Calculated properties

| Crystal | Case | Theory | Remark | Result |
|---|---|---|---|---|
| Ge substituting for In, with H added, near the a-HfO2/a-In3GaZn2O8 interface | 3.3 Å into the amorphous In3GaZn2O8 from interface 1 | TASK | one site in one model; a metastable level in HSE06; the glass itself may hold the carrier; the same calculation in HSE06 missed its lab check | (+1/0) charge transition level above the a-In3GaZn2O8 VBM 0.80 eV |
| missing O atom with N added, near the boundary of amorphous Al2O3 on amorphous In3GaZn2O8 | 6.7 Å into the amorphous In3GaZn2O8 from interface 2 | TASK | one site in one model; includes a wider rearrangement of the stack; the same calculation in HSE06 missed its lab check | (+1/-1) charge transition level above the a-In3GaZn2O8 VBM 1.01 eV |